monoclinic Zn$_8$Se$_3$Te$_5$ (space group No. 8), V$_\text{Te}$[0] (site 5 of 5), 32-atom supercell, elemental reference states by PBEsol => E$_f$ 3.09 eV
anticotunnite Li$_2$O, Ir$_\text{Li}$ (4-fold site), 1-in-32 replacement by HSE06 (remark: doubtful: the result may have an error that comes from the set-up or the analysis) => average distance from the dopant site to its 4 nearest neighbors 2.130 angstrom
trigonal Ca$_2$RuZn$_6$ (space group No. 164), (0001)-oriented surface, 17.4 Å thin film by HSE06 => work function 3.59 eV
monoclinic Ni$_4$Au$_3$In$_3$ (space group No. 10) by HSE06 => calculated band gap 0.00 eV
monoclinic Sr$_2$Sn$_3$O$_8$ (space group No. 12) by rigid-ion Morse (force field) => Hill-averaged shear modulus G$_H$ 40.69 GPa, VRH Young's modulus 107.0 GPa, Hill-averaged Poisson ratio 0.315, longitudinal sound speed in the polycrystalline material 5.214 km/s, v$_t$ (polycrystal) 2.708 km/s, Debye temperature from elastic constants 364.4 K
6H-Ba$_4$Ta$_2$O$_9$ (space group No. 176) by HSE06 => enthalpy of formation -3.06 eV atom⁻¹
LaPdAs (space group Cmcm) by PBEsol (remark: doubtful: the average over energy may be far from the value at the Fermi level itself, and can even change the other way) => density of states within about 0.4 eV of the Fermi energy 0.494 states/eV per atom
Ti2Pd2In (space group P4/mbm) by HSE06 (remark: doubtful: it includes the strain energy of another functional's geometry) => enthalpy of formation -0.60 eV atom⁻¹
cubic PtAg$_3$ (space group No. 221) by r2SCAN+D3(BJ) (remark: doubtful) => density of states within about 0.4 eV of the Fermi energy 0.255 states/eV per atom
trigonal Ru$_2$RhAl$_3$ (space group No. 164), V$_\text{Al}$[0] (next to 2 Rh and 6 Ru), 36 atoms/cell by HSE12s => density of states within about 0.4 eV of the Fermi energy 0.383 states/eV per atom
orthorhombic TiTaNi$_2$AlSi$_3$ (space group No. 25) by LDA (remark: doubtful: the cell and its end members may not have kept one structure) => ΔH$_{mix}$ relative to TiTaNi$_2$Al$_4$ (Pmm2) and TiTaNi$_2$Si$_4$ (Pmm2) -6.312 meV per atom
ZrSe5 (space group Cmcm) by vdW-DF2 => enthalpy of formation -0.66 eV atom⁻¹
Zn5SeTe4 (space group I-4m2), (100) surface, 4.2 Å film by HSE06 => calculated band gap 2.85 eV
rhombohedral In$_3$Ga$_4$As$_7$ (space group No. 146), V$_\text{As}$[0] (site 1 of 3), 28 atoms/cell by SG4 => calculated largest energy gap near the Fermi level 0.380 eV, calculated gap between the highest occupied and lowest unoccupied levels 0.000 eV
BaSr2Ag6 (space group P6/mmm), (10-10) surface, 14.2 Å film by r2SCAN (remark: doubtful) => density of states within about 0.2 eV of the Fermi energy 0.319 states/eV per atom
MgTi$_3$O$_6$, thin film exposing the (11-20) face, slab thickness of about 8 Å, surface indexed in the ordered cell by HISS => calculated lowest direct band-gap energy E$_{dir}$ 1.014 eV